Calculated properties

When rocksalt TiC (-1% uniaxial strain along [111]) is calculated with GGA-PBEsol, the ρ0λ along c is 21.05 10⁻¹⁶ Ω m², the energy relative to the unstrained structure is 1.276 meV per atom and the σ (uniaxial, tension positive) is -4.171 GPa.

We ran GGA-PBEsol on alpha-Ti (at 4.5 GPa) and found that its ρ0λ along c is 9.401 10⁻¹⁶ Ω m².

We ran GGA-PBEsol on CaCu5-type LaCu5 (P6/mmm, #191) and found that its ρ0λ along c is 6.816 10⁻¹⁶ Ω m².

We ran r²SCAN on LaCu2Si2 (I4/mmm, #139) and found that its ρ0λ along c is 13.86 10⁻¹⁶ Ω m².

When TaTiMo (P3m1) (on the lattice of TaWMo) is calculated with GGA-PBEsol, the ρ0λ along c is 6.477 10⁻¹⁶ Ω m².

We ran GGA-PBEsol on Li3In2 (R-3m, #166) and found that its ρ0λ along c is 21.20 10⁻¹⁶ Ω m².

We ran GGA-PBEsol on CaGaC (P4/nmm, #129) and found that its ρ0λ along c is 43.33 10⁻¹⁶ Ω m².

When LaRu2P2 (I4/mmm, #139) is calculated with GGA-PBEsol, the ρ0λ along c is 8.203 10⁻¹⁶ Ω m².